Formula; Symmetry; System; Method; Remark; Result
Sr2Ti2AsSbOF2; I4mm; Cl dopant on an O site, 1 in 4; HSE; -; electronic density of states near the Fermi level (within about 0.4 eV) 0.209 states/eV per atom
CaRh6As4; P-6m2; Ge dopant on an As site (9-fold site), 1 in 12; MS0; -; electronic density of states near the Fermi level (within about 0.4 eV) 0.444 states/eV per atom
L12 NbRu3; -; Ni dopant on a Ru site, 1 in 24; HSE; -; electronic density of states near the Fermi level (within about 0.4 eV) 0.805 states/eV per atom
pyrochlore Y2Ru2O7; -; Sn dopant on an Y site, 1 in 8; BEEF-vdW; doubtful: the cells may be in different spin or electronic states, so their differences needn't come from the stated change; "electronic density of states near the Fermi level (within about 0.4 eV) 0.407 states/eV per atom; spin polarisation in the vicinity of the Fermi level -3.04 %; total magnetic moment per cell 0.262 μ_B; largest local spin magnetic moment μ_spin 1.360 μ_B"
Nb3Si2; P4/mbm; Ag dopant on a Si site, 1 in 12; HSE; -; electronic density of states near the Fermi level (within about 0.4 eV) 0.396 states/eV per atom
Mg4Pt2GaSi; P-6m2; neutral Pt-on-Ga antisite, 32-atom cell; M11-L; doubtful; electronic density of states near the Fermi level (within about 0.4 eV) 0.273 states/eV per atom
RhCo3; P63/mmc; -; r²SCAN; -; "electronic density of states near the Fermi level (within about 0.4 eV) 0.795 states/eV per atom; spin polarisation in the vicinity of the Fermi level -62.68 %; largest local spin magnetic moment μ_spin 1.922 μ_B"
MgRu2Sn2; P4/mbm; neutral Ru vacancy, 30-atom cell; GGA-PBEsol; -; electronic density of states near the Fermi level (within about 0.4 eV) 0.399 states/eV per atom
Y5Sn3; P63/mcm; -; HSE; -; electronic density of states near the Fermi level (within about 0.4 eV) 0.461 states/eV per atom
ZrW2Mo3N6; P312; -; r²SCAN; -; electronic density of states near the Fermi level (within about 0.4 eV) 0.435 states/eV per atom
BaYPt2P2; P-3m1; neutral P interstitial, 24-atom cell; r²SCAN; -; electronic density of states near the Fermi level (within about 0.4 eV) 0.346 states/eV per atom
Sc2NiIn; P4/mmm; neutral In vacancy, 32-atom cell; r²SCAN; -; electronic density of states near the Fermi level (within about 0.4 eV) 0.644 states/eV per atom
MgRh2BiO6; R3; N dopant on an O site (3-fold site), 1 in 24; GGA-PBEsol; -; electronic density of states near the Fermi level (within about 0.4 eV) 0.300 states/eV per atom
MnFe5Ni4; Pmmm; -; HSE; -; "electronic density of states near the Fermi level (within about 0.4 eV) 0.316 states/eV per atom; spin polarisation in the vicinity of the Fermi level -37.42 %; largest local spin magnetic moment μ_spin 3.835 μ_B"
CaZnGe; P31m; -; r²SCAN; -; electronic density of states near the Fermi level (within about 0.4 eV) 0.122 states/eV per atom
Ni3CuAl2; P4/mmm; -; LAK; doubtful: the average over energy may be far from the value at the Fermi level itself, and can even change the other way; electronic density of states near the Fermi level (within about 0.4 eV) 0.451 states/eV per atom